DFT results

Q: What does r²SCAN molecular dynamics give for the recoil ejection of O from the surface of bare amorphous InGaZnO4 (kick along the outward normal to the O atom, which has 2 O-Ga bonds to the surface and lies 0.38 Å below the highest atom, 1.16 nm² cell at 0 K, one trajectory after a recoil of 7.416 eV) (remark: a learned potential made the glass)?
A: The maximum attractive force on the departing O atom is 5.50 eV/Å, the upward displacement of the O atom at maximum force is 0.71 Å, the θ_exit (from the surface normal, as the O comes clear) is 27 deg, the E_kin,∥(O) on clearing the surface is 0.19 eV, the instantaneous kinetic energy of the substrate atoms as the O breaks clear is 0.21 eV and the largest substrate-atom displacement u_max at the instant the emitted O gets clear is 0.32 Å.

Q: What does r²SCAN molecular dynamics give for the recoil ejection of O from the surface of (111) surface of copper, initially bare, with 9.1 oxygen atoms added per square nanometer (7.426 eV primary knock-on atom O, 1.45 Å deeper than the outermost atom, 4 O–Cu bonds to the slab, directed along the normal toward vacuum, 0.66 nm² cell, 0 K, one simulation)?
A: The maximum attractive force on the departing O atom is 2.93 eV/Å, the upward displacement of the O atom at maximum force is 1.07 Å, the θ_exit (from the surface normal, as the O comes clear) is 33 deg, the E_kin,∥(O) on clearing the surface is 0.36 eV, the instantaneous kinetic energy of the substrate atoms as the O breaks clear is 0.47 eV and the largest substrate-atom displacement u_max at the instant the emitted O gets clear is 0.40 Å.